Simulation summary

formula	symmetry	case	functional	result	experimental value
chromium silicide (Cr4Si3)	R-3, no. 148	-	r2SCAN meta-GGA	mass per unit volume 5.64 g/cm^3; energy above the lowest-energy combination of other phases 162 meV/atom; cohesive energy (E_coh) 4.06 eV/atom; density of states at the Fermi energy 0.45 per eV per atom	-
magnesium tantalum oxide (Mg2Ta2O5)	P-3, no. 147	-	r2SCAN meta-GGA	mass per unit volume 8.11 g/cm^3; energy above the lowest-energy combination of other phases 53 meV/atom; cohesive energy (E_coh) 6.50 eV/atom; density of states at the Fermi energy 0.03 per eV per atom	-
Cd3 F2 H6 O6 Pt1	C2/m, no. 12	-	r2SCAN+rVV10	mass per unit volume 5.01 g/cm^3; energy above the lowest-energy combination of other phases 110 meV/atom; cohesive energy (E_coh) 3.62 eV/atom	-
tantalum iron ruthenium silicide (TaFeRuSi)	F-43m, no. 216	-	r2SCAN meta-GGA	mass per unit volume 11.28 g/cm^3; energy above the lowest-energy combination of other phases 115 meV/atom; cohesive energy (E_coh) 6.31 eV/atom; density of states at the Fermi energy 0.33 per eV per atom	-
nickel technetium oxide (NiTcO3)	R3c, no. 161	-	r2SCAN+U	mass per unit volume 6.51 g/cm^3	-
Hf-Cr-Sn compound HfCrSn2	Pbam, no. 55	no spin	r2SCAN meta-GGA	mass per unit volume 10.19 g/cm^3; cohesive energy (E_coh) 4.09 eV/atom; density of states at the Fermi energy 0.565 per eV per atom	-
Fe-Pd-Pt compound Fe2Pd3Pt3	R-3m, no. 166	-	r2SCAN meta-GGA	mass per unit volume 14.50 g/cm^3; energy above the lowest-energy combination of other phases -3 meV/atom; cohesive energy (E_coh) 5.07 eV/atom; density of states at the Fermi energy 0.60 per eV per atom	-
iridium tantalum oxide (IrTaO5)	P2_1/c, no. 14	-	r2SCAN+rVV10	mass per unit volume 9.55 g/cm^3; energy above the lowest-energy combination of other phases 64 meV/atom; cohesive energy (E_coh) 6.24 eV/atom; density of states at the Fermi energy 0.22 per eV per atom	-
BeAl2SiP4	I-4	-	r2SCAN meta-GGA	mass per unit volume 2.40 g/cm^3; energy above the lowest-energy combination of other phases 18 meV/atom; cohesive energy (E_coh) 4.23 eV/atom	-
Mo2AlC MAX phase	-	-	r2SCAN meta-GGA	mass per unit volume 7.26 g/cm^3; energy above the lowest-energy combination of other phases 65 meV/atom; cohesive energy (E_coh) 5.79 eV/atom; density of states at the Fermi energy 0.43 per eV per atom	-
Si2Bi2Se	P21/m	-	r2SCAN+rVV10	mass per unit volume 6.67 g/cm^3; energy above the lowest-energy combination of other phases 61 meV/atom; cohesive energy (E_coh) 3.58 eV/atom; density of states at the Fermi energy 0.08 per eV per atom	-
Ba2Y2S5	P21/m	-	r2SCAN meta-GGA	mass per unit volume 4.13 g/cm^3; energy above the lowest-energy combination of other phases 44 meV/atom; cohesive energy (E_coh) 5.44 eV/atom	-
YAl3O6	Pmc21	-	r2SCAN meta-GGA	mass per unit volume 4.69 g/cm^3; energy above the lowest-energy combination of other phases 188 meV/atom; cohesive energy (E_coh) 6.49 eV/atom	-
nickel silicide (Ni4Si3)	I4/mmm, no. 139	-	r2SCAN meta-GGA	mass per unit volume 7.02 g/cm^3; energy above the lowest-energy combination of other phases 146 meV/atom; cohesive energy (E_coh) 5.01 eV/atom; density of states at the Fermi energy 0.35 per eV per atom	-
tin silicide (Sn5Si)	Pm, no. 6	-	r2SCAN meta-GGA	mass per unit volume 5.22 g/cm^3; energy above the lowest-energy combination of other phases 55 meV/atom; cohesive energy (E_coh) 3.44 eV/atom; density of states at the Fermi energy 0.00 per eV per atom	-
I6 Pd1 Se2	P-1, no. 2	-	optB86b-vdW	mass per unit volume 5.35 g/cm^3; energy above the lowest-energy combination of other phases 44 meV/atom	-
yttrium indium nitride (YInN2)	Pna2_1, no. 33	-	r2SCAN meta-GGA	mass per unit volume 5.76 g/cm^3; energy above the lowest-energy combination of other phases 121 meV/atom; cohesive energy (E_coh) 4.93 eV/atom	-
Sc2Sn	P-62m	-	r2SCAN meta-GGA	mass per unit volume 4.79 g/cm^3; energy above the lowest-energy combination of other phases 36 meV/atom; cohesive energy (E_coh) 4.41 eV/atom; density of states at the Fermi energy 0.41 per eV per atom	-
As1 Sb3 Th3	R3c, no. 161	-	r2SCAN+rVV10	mass per unit volume 9.39 g/cm^3; energy above the lowest-energy combination of other phases 22 meV/atom; cohesive energy (E_coh) 5.52 eV/atom	-
ordered K0.5Li0.5O	P2_1/m, no. 11	-	r2SCAN meta-GGA	mass per unit volume 2.42 g/cm^3; energy above the lowest-energy combination of other phases 16 meV/atom; cohesive energy (E_coh) 3.41 eV/atom	-
ordered CsGe0.5Si0.5	C2/c, no. 15	-	r2SCAN meta-GGA	mass per unit volume 3.77 g/cm^3; energy above the lowest-energy combination of other phases 16 meV/atom; cohesive energy (E_coh) 2.71 eV/atom	-
Ba2SrFeN3	P-1	-	r2SCAN meta-GGA	mass per unit volume 5.08 g/cm^3; energy above the lowest-energy combination of other phases 12 meV/atom; cohesive energy (E_coh) 4.31 eV/atom	-
Ge1 Pa2 S1	P6_3/mmc, no. 194	-	r2SCAN meta-GGA	mass per unit volume 10.16 g/cm^3; energy above the lowest-energy combination of other phases 118 meV/atom; cohesive energy (E_coh) 5.94 eV/atom; density of states at the Fermi energy 1.28 per eV per atom	-
Gd16O21	R3	-	r2SCAN meta-GGA	mass per unit volume 7.48 g/cm^3; cohesive energy (E_coh) 6.82 eV/atom	-
Na4 S1 Se4 W1	P-1, no. 2	-	r2SCAN meta-GGA	mass per unit volume 3.61 g/cm^3; energy above the lowest-energy combination of other phases 56 meV/atom; cohesive energy (E_coh) 3.48 eV/atom	-
BeMnF6	C2	-	r2SCAN meta-GGA	mass per unit volume 3.01 g/cm^3; energy above the lowest-energy combination of other phases -2 meV/atom; cohesive energy (E_coh) 4.46 eV/atom	-
Co5 P2 Si1	Amm2, no. 38	-	r2SCAN+rVV10	mass per unit volume 6.80 g/cm^3; energy above the lowest-energy combination of other phases 184 meV/atom; cohesive energy (E_coh) 4.90 eV/atom; density of states at the Fermi energy 0.17 per eV per atom	-
magnesium vanadium oxide (Mg2VO4)	I4_1/amd, no. 141	-	r2SCAN+U	mass per unit volume 3.76 g/cm^3; energy above the lowest-energy combination of other phases 43 meV/atom	Mg2VO4 (spinel, Fd-3m): density = 3.66 g/cm³ (X-ray density)
CuInO(AsO4)	Pnnm	-	r2SCAN+rVV10	mass per unit volume 4.97 g/cm^3; energy above the lowest-energy combination of other phases 94 meV/atom; cohesive energy (E_coh) 4.37 eV/atom	-
La2MoN3	C2/m	-	r2SCAN meta-GGA	mass per unit volume 7.38 g/cm^3; cohesive energy (E_coh) 5.91 eV/atom; density of states at the Fermi energy 0.189 per eV per atom	-
gadolinium indium oxide (GdInO2)	Pmmn, no. 59	-	r2SCAN meta-GGA	mass per unit volume 6.67 g/cm^3; energy above the lowest-energy combination of other phases 224 meV/atom; cohesive energy (E_coh) 5.51 eV/atom; density of states at the Fermi energy 0.11 per eV per atom	-
Cl1 H2 N1 Rb2	P2_1/m, no. 11	-	r2SCAN+rVV10	mass per unit volume 3.15 g/cm^3; energy above the lowest-energy combination of other phases 4 meV/atom; cohesive energy (E_coh) 3.12 eV/atom	-